Calculations on the gas-phase reaction WF6 + Si(OSiH3)3 → WF5 + SiF(OSiH3)3 (second reactant: a molecular model of an E′ centre, which is a threefold Si with an unpaired electron; surface modeled: silica) with transition-state theory with Eckart tunneling on r2SCAN-D4//ωB97X-D3(BJ) (remark: not checked against measurements; overstated, as the saddle lies below the reactants; strong spin-orbit coupling is left out) yield a log10(k∞/cm³ molecule⁻¹ s⁻¹) at 100 °C of -11.4, a log10(k∞/cm³ molecule⁻¹ s⁻¹) at 200 °C of -11.9, a log10(k∞/cm³ molecule⁻¹ s⁻¹) at 300 °C of -12.2 and a log10(k∞/cm³ molecule⁻¹ s⁻¹) at 400 °C of -12.4.